Calculated properties

Q: What does r²SCAN give for Cl substituting for Al at the Σ11 (113)[1-10] symmetric tilt grain boundary in L12 Al3Sc (0.9 solute atoms/nm²) (remark: not checked against measurements)?
A: The energy of segregation from the same kind of site in bulk Al$_3$Sc to the most stable site (negative if bound) is -1.53 eV.